First-principles data

- monoclinic hafnium dioxide in P2₁/c, no. 14, As_O defect, on O bonded to 3 Hf at 2.08 Å on average, magnetization 1 μB per cell at charge 0 and 0 μB per cell at charge -1: HISS (remark: one charge is never the lowest (negative U); the host also self-traps holes; such values missed their lab check) emission width at 0 K (hole capture at charge -1) 0.50 eV